First-principles data

GaAl2As3 (Cmc21) by HSE06 → volume 23 Å³/atom
Mg3VS4 (P4/mmm, No. 123) by r2SCAN+rVV10 → bulk modulus 86 GPa
Bi2CoPdO5 (P2/m, No. 10) by r2SCAN+U → largest atomic moment 2.49 μB, magnetisation 0.00 T, lead of parallel spins over the best other order -5 meV per magnetic atom
Nb6AlSb (Pm-3, No. 200), (111) slab by PBEsol → surface energy 2.1 J/m2
SmPd4Ag5 (P4/mmm, No. 123) by r²SCAN (remark: 4f moments left out) → net magnetic moment 0.0 μB/atom
Mo3B2 (P4/mbm, No. 127), (201) slab by r²SCAN → surface energy 2.8 J/m2
rutile (TiO2) by r²SCAN → density 4.25 g/cm³, energy above competing phases 14 meV/atom, cohesive energy 6.76 eV/atom; vs measured: density 4260 kg/m³ (rutile, 298 K), cohesive energy 6.5805 eV per atom (rutile, 0 K)
Hf5Ir3B (P63/mcm), (21-30) surface by PBEsol → surface energy 2.2 J/m2